Calculated properties

B2 LuPd by r²SCAN => bulk modulus 110 GPa
Ru$_{3}$RhAl$_{4}$ intermetallic (I4/mmm) by r²SCAN => elastic constant (C11) 393 GPa, elastic constant (C12) 122 GPa, elastic constant (C13) 144 GPa, elastic constant (C33) 372 GPa, elastic constant (C44) 131 GPa, elastic constant (C66) 113 GPa
rubidium cerium sulfide RbCeS$_{2}$ (R$\bar{3}$m) by r2SCAN+rVV10 => site moments (Ce) 0.99 μB
Rb3Sm2HoTe6 (C2/m) by r2SCAN+rVV10 shifted to the HSE06 gap => refractive index at long wavelengths 2.48, electronic permittivity 6.14, refractive index at 589 nm 2.78, birefringence at long wavelengths 0.162, birefringence at 589 nm 0.298, onset of direct absorption at 1 per μm 2.78 eV
scandium iridium germanide Sc$_{3}$IrGe$_{2}$ (Pnma) by r²SCAN => volume 19 Å³/atom
GdHOS (P2$_{1}$/m) by r²SCAN => electron mass (along b) 1.7 m_e, electron mass (at 8° from a) 2.2 m_e, electron mass (at 8° from the normal to the ab plane) 3.4 m_e
Na3CeY2Se6 (C2/m) by r2SCAN+rVV10 => distance to the next valence band of its spin 1.51 eV, distance to the valence top of the other spin 1.48 eV
rock-salt lanthanum monoarsenide by r2SCAN+rVV10 => colour CIELAB (L*) 63, colour CIELAB (a*) 3, colour CIELAB (b*) 0.00, colour CIELAB (C*) 3
tetragonal DyRh2Ge2 (I4/mmm) by r²SCAN => electrons per atom (filled shells, Ge 4p) 2.8, band centre from the Fermi level (filled shells, Ge 4p) -4.03 eV
Y2FeCo2 (Immm) by r²SCAN => mean Bader charge (Y) 1.48 e, mean Bader charge (Fe) -0.59 e, mean Bader charge (Co) -1.18 e
VPd12Te3 (P4/mmm) by r²SCAN => sizes of spin moments (with spin-orbit coupling, V) 1.69 μB
C$_{3}$Cs$_{3}$IO$_{9}$Pb$_{2}$ (C2/m) by r²SCAN => bulk over shear modulus 2.14, longitudinal sound speed 2.45 km/s, transverse sound speed 1.31 km/s, mean sound speed 1.47 km/s, Debye temperature 155 K, minimum lattice thermal conductivity 0.36 W/(m K)
C$_{6}$H$_{4}$CuN$_{4}$O$_{2}$ (P2$_{1}$2$_{1}$2$_{1}$) by HSE => theoretical least direct gap 3.06 eV
lanthanum gold aluminum germanide LaAuAl$_{4}$Ge$_{2}$ (R$\bar{3}$m) by r²SCAN => electrons per atom (filled shells, Al 3p) 2.0, band centre from the Fermi level (filled shells, Al 3p) -4.38 eV, electrons per atom (filled shells, Ge 4s) 1.3, band centre from the Fermi level (filled shells, Ge 4s) -9.13 eV, electrons per atom (filled shells, Ge 4p) 3.1, band centre from the Fermi level (filled shells, Ge 4p) -3.15 eV
palladium gold fluoride Pd$_{2}$AuF$_{11}$ (Ibam) by r2SCAN+rVV10 => hole mass (along a) 6.2 m_e, hole mass (along b) 9.1 m_e, hole mass (along c) 42 m_e
thallium samarium sulfide TlSmS$_{2}$ (R$\bar{3}$m) by r2SCAN+rVV10 (remark: 4f levels left out) => gap slope with pressure -103 meV/GPa, theoretical gap slope with log volume 5.21 eV, theoretical least direct gap slope with log volume 4.81 eV, hydrostatic bulk modulus 50.5 GPa
Sc5ZrAl4 (P4/mmm) by r²SCAN => formation energy -0.4 eV/atom
CCl$_{2}$LuSc (P3m1) by r2SCAN+rVV10 => electron mass (in the ab plane) 0.39 m_e, electron mass (along c) 2.6 m_e
Re2OCl8 (C2/m) by HSE => sizes of the largest moments within atomic spheres (Re) 0.75 μB, sizes of the largest moments within atomic spheres (O) 0.20 μB, sizes of the largest moments within atomic spheres (Cl) 0.12 μB
Cl$_{6}$HTl$_{2}$V (P2$_{1}$/c) by r2SCAN+U+rVV10 => magnetisation 0.091 T
HoPtGa intermetallic (Pnma) by r²SCAN => states at the Fermi level 0.48 per eV per atom
I$_{6}$O$_{18}$TiTl$_{2}$ (R$\bar{3}$) by HSE => theoretical least direct gap 3.74 eV, theoretical band gap with spin-orbit coupling 3.71 eV, theoretical least direct gap with spin-orbit coupling 3.71 eV
potassium uranium zirconium sulfide K$_{2}$U$_{2}$ZrS$_{6}$ (C2/m) by r2SCAN+rVV10 => spin polarisation of current 100 %
Ag$_{8}$In$_{2}$Sn intermetallic (C2/m) by r²SCAN => states at Fermi level with spin-orbit coupling 0.27 per eV per atom